Computed values

Q: What does ωB97M-V//ωB97X-D3(BJ) give for gaseous SnMe3(OSiMe3) (name: trimethyl(trimethylsiloxo)tin) (remark: the ion is at best metastable)?
A: The Sn 5p share of the extra electron's orbital in the relaxed anion is 39 %, the Sn 5s share of the extra electron's orbital in the relaxed anion is 20 %, the C 2p share of the extra electron's orbital in the relaxed anion is 14 %, the O 2p share of the extra electron's orbital in the relaxed anion is 11 %, the H 1s share of the extra electron's orbital in the relaxed anion is 5 % and the C 2s share of the extra electron's orbital in the relaxed anion is 4 %.